crystal; symmetry; functional; remark; DOS at EF with SOC [per eV per atom]
Er3Pt; Pnma; r2SCAN; 4f levels left out; 0.95